First-principles data

crystal, symmetry, method, result
HfYB4, Pmmm, r2SCAN meta-GGA, calculated density 7.859 g/cm3; mean NN distance 2.074 Å; cell length a 3.205 Å; lattice parameter b 3.647 Å; unit-cell parameter c 5.616 Å; average of the 12 shortest interatomic distances from the Y site 2.634 Å
BeZn2S3, R3m, r2SCAN meta-GGA, calculated density 3.659 g/cm3; mean NN distance 2.216 Å; cell length a 3.687 Å; unit-cell parameter c 27.29 Å; average of the 4 shortest interatomic distances from the Be site 2.189 Å
YAuP2, I-4m2, r2SCAN meta-GGA, calculated density 7.248 g/cm3; mean NN distance 2.460 Å; cell length a 3.981 Å; unit-cell parameter c 10.06 Å; average of the 4 shortest interatomic distances from the Au site 2.445 Å
SnTiGe2Te2, P4mm, GGA-PBEsol, calculated density 7.173 g/cm3; mean NN distance 2.857 Å; cell length a 3.833 Å; unit-cell parameter c 8.934 Å; average of the 9 shortest interatomic distances from the Sn site 3.133 Å